First-principles data

Compound & Case & Theory & Computed electronic band gap (at the transition state) [eV] \\
\hline
polar orthorhombic ZrO2 with both Sn substitution (6.25% of cation sites) and uncompensated O-site vacancies (1.56% of O sites) & stress-free, one Zr30Sn2O63 SQS, homogeneous ferroelectric reversal, oxygen shifting across the cation planes via the Pbcm phase & HSE06 on r2SCAN+rVV10 geometries & 3.65 \\